DFT results

LAK on r2SCAN geometries run on a-InGaZnO₄ model prepared by cooling at 3 K/ps, In atom (neighbours O at 2.07, 2.16, 2.20 and 2.59 Å; nearest metal Zn at 3.30 Å; 2.13 Å from the defect) with the most spin in its sphere at an O vacancy holding two H (charge +1; as H2; the missing O was bonded to 1 In, 1 Ga and 1 Zn; nearest metals In at 2.1 Å, Zn at 2.4 Å, Zn at 2.9 Å, Ga at 3.0 Å and Ga at 3.2 Å) (remark: a learned potential made the glass; it may ionize in a larger cell; this form is never the stable one in HSE06) finished: local s spin magnetization inside the PAW sphere = 0.214 electrons, p-electron spin moment of the atom within its PAW sphere = 0.082 electrons, d-orbital spin population in the atom's PAW sphere = 0.003 electrons
r2SCAN run on non-crystalline In-Zn oxide of metal composition In:Zn = 1:3, O atom (neighbours Zn at 2.00 Å (which has 5 O), Zn at 2.03 Å (4 O), Zn at 2.03 Å (5 O), In at 2.11 Å (5 O); 2.57 Å from the defect) at interstitial H (charge 0; as H on metal; nearest metals Zn at 1.7 Å, Zn at 2.1 Å, Zn at 2.5 Å, Zn at 2.8 Å and Zn at 3.1 Å) (remark: a learned potential made the glass; the structure isn't a minimum in HSE06; this form is never the stable one in HSE06) finished: local s spin magnetization inside the PAW sphere = 0.003 electrons, p-electron spin moment of the atom within its PAW sphere = 0.091 electrons
LAK on r2SCAN geometries run on amorphous oxide with a metal composition of In:Ga:Zn = 2:1:1, In atom (neighbours O at 2.11, 2.15, 2.21, 2.21 and 2.22 Å; nearest metal Ga at 3.13 Å; 2.25 Å from the defect) at an O vacancy (charge +1; the missing O was bonded to 3 In and 1 Zn; nearest metals In at 2.0 Å, Zn at 2.1 Å, In at 2.3 Å, In at 2.3 Å and In at 3.7 Å) (remark: a learned potential made the glass; it may ionize in a larger cell; this form is never the stable one in HSE06) finished: local s spin magnetization inside the PAW sphere = 0.019 electrons, p-electron spin moment of the atom within its PAW sphere = 0.015 electrons, d-orbital spin population in the atom's PAW sphere = 0.004 electrons
r2SCAN run on amorphous oxide with a metal composition of In:Ga:Zn = 5:1:6, In atom (neighbours O at 2.08, 2.12, 2.13, 2.18 and 2.20 Å; nearest metal Zn at 3.04 Å; 4.82 Å from the defect) at an O vacancy (charge +1; the missing O was bonded to 2 In and 2 Zn; nearest metals In at 2.0 Å, Zn at 2.1 Å, In at 2.2 Å, Zn at 2.6 Å and Ga at 3.6 Å) (remark: a learned potential made the glass; this form is never the stable one in HSE06) finished: local s spin magnetization inside the PAW sphere = 0.001 electrons, p-electron spin moment of the atom within its PAW sphere = 0.001 electrons, d-orbital spin population in the atom's PAW sphere = 0.000 electrons
r2SCAN run on non-crystalline Ga-Zn oxide of metal composition Ga:Zn = 5:1, Ga atom (neighbours O at 1.90, 1.91 and 1.94 Å; H at 1.88 Å; nearest metal Zn at 2.77 Å; 1.88 Å from the defect) with the most spin in its sphere at an O vacancy holding one H (charge 0; as H on metal; the missing O was bonded to 3 Ga; nearest metals Ga at 1.8 Å, Ga at 1.9 Å, Ga at 2.8 Å, Ga at 2.9 Å and Zn at 3.4 Å) (remark: a learned potential made the glass; the structure isn't a minimum in HSE06; this form is never the stable one in HSE06) finished: local s spin magnetization inside the PAW sphere = 0.095 electrons, p-electron spin moment of the atom within its PAW sphere = 0.081 electrons, d-orbital spin population in the atom's PAW sphere = 0.008 electrons
HSE06 on r2SCAN geometries run on non-crystalline In-Zn oxide of metal composition In:Zn = 1:1, O atom (neighbours Zn at 2.03 Å (which has 4 O), In at 2.09 Å (5 O), In at 2.23 Å (6 O); 2.93 Å from the defect) at an O vacancy (charge +1; the missing O was bonded to 3 In; nearest metals In at 1.9 Å, In at 2.1 Å, In at 2.7 Å, Zn at 3.0 Å and Zn at 3.3 Å) (remark: a learned potential made the glass; this form is never the stable one in HSE06) finished: local s spin magnetization inside the PAW sphere = 0.004 electrons, p-electron spin moment of the atom within its PAW sphere = 0.064 electrons
LAK on r2SCAN geometries run on amorphous Ga2O3, O atom (neighbours Ga at 1.83 Å (which has 4 O), Ga at 1.92 Å (3 O), Ga at 2.04 Å (5 O), Ga at 2.29 Å (6 O); 2.67 Å from the defect) at an O vacancy (charge +1; the missing O was bonded to 3 Ga; nearest metals Ga at 1.9 Å, Ga at 2.4 Å, Ga at 3.0 Å, Ga at 3.2 Å and Ga at 3.7 Å) (remark: a learned potential made the glass; this form is never the stable one in HSE06) finished: local s spin magnetization inside the PAW sphere = 0.008 electrons, p-electron spin moment of the atom within its PAW sphere = 0.068 electrons
HSE06 on r2SCAN geometries run on non-crystalline Ga-Zn oxide of metal composition Ga:Zn = 2:1, Ga atom (neighbours O at 1.80, 1.90 and 1.95 Å; nearest metal Ga at 2.87 Å; 4.85 Å from the defect) with the most spin in its sphere at an O vacancy holding one H (charge 0; as H on metal; the missing O was bonded to 2 Ga and 1 Zn; nearest metals Zn at 1.6 Å, Ga at 1.9 Å, Ga at 2.2 Å, Zn at 3.3 Å and Zn at 3.6 Å) (remark: a learned potential made the glass; this form is never the stable one in HSE06) finished: local s spin magnetization inside the PAW sphere = 0.074 electrons, p-electron spin moment of the atom within its PAW sphere = 0.096 electrons, d-orbital spin population in the atom's PAW sphere = 0.017 electrons
r2SCAN run on amorphous In-Ga oxide (In:Ga = 1:1), Ga atom (neighbours O at 1.82, 1.83 and 1.90 Å; nearest metal Ga at 3.15 Å; 1.87 Å from the defect) with the most spin in its sphere at an O vacancy (charge +1; the missing O was bonded to 3 Ga; nearest metals Ga at 1.9 Å, Ga at 2.1 Å, Ga at 2.3 Å, Ga at 3.3 Å and In at 3.4 Å) (remark: a learned potential made the glass; the structure isn't a minimum in HSE06; it may ionize in a larger cell; this form is never the stable one in HSE06) finished: local s spin magnetization inside the PAW sphere = 0.085 electrons, p-electron spin moment of the atom within its PAW sphere = 0.087 electrons, d-orbital spin population in the atom's PAW sphere = 0.009 electrons
r2SCAN run on non-crystalline Ga-Zn oxide of metal composition Ga:Zn = 1:5, Zn atom (neighbours O at 1.91, 1.98 and 2.00 Å; nearest metal Zn at 2.84 Å; 2.47 Å from the defect) at an O vacancy (charge +1; the missing O was bonded to 4 Zn; nearest metals Zn at 1.8 Å, Zn at 2.1 Å, Zn at 2.3 Å, Zn at 2.5 Å and Zn at 3.4 Å) (remark: a learned potential made the glass; this form is never the stable one in HSE06) finished: local s spin magnetization inside the PAW sphere = 0.016 electrons, p-electron spin moment of the atom within its PAW sphere = 0.021 electrons, d-orbital spin population in the atom's PAW sphere = 0.014 electrons
r2SCAN run on non-crystalline In-Zn oxide of metal composition In:Zn = 1:5, H atom (neighbours Zn at 1.69 Å (which has 3 O), Zn at 1.76 Å (4 O); nearest O at 2.41 and 2.55 Å) at an O vacancy holding one H (charge 0; as H on metal; the missing O was bonded to 1 In and 2 Zn; nearest metals In at 1.7 Å, Zn at 2.2 Å, Zn at 2.5 Å, Zn at 2.6 Å and Zn at 3.1 Å) (remark: a learned potential made the glass; this form is never the stable one in HSE06) finished: local s spin magnetization inside the PAW sphere = 0.020 electrons
LAK on r2SCAN geometries run on non-crystalline Ga-Zn oxide of metal composition Ga:Zn = 1:1, Ga atom (neighbours O at 1.88, 1.89, 1.95, 1.99 and 2.00 Å; nearest metal Ga at 3.11 Å; 5.58 Å from the defect) at an O vacancy holding one H (charge 0; as H on metal; the missing O was bonded to 2 Ga and 1 Zn; nearest metals Zn at 1.9 Å, Ga at 1.9 Å, Ga at 2.3 Å, Zn at 3.3 Å and Ga at 3.3 Å) (remark: a learned potential made the glass; this form is never the stable one in HSE06) finished: local s spin magnetization inside the PAW sphere = -0.001 electrons, p-electron spin moment of the atom within its PAW sphere = -0.002 electrons, d-orbital spin population in the atom's PAW sphere = 0.000 electrons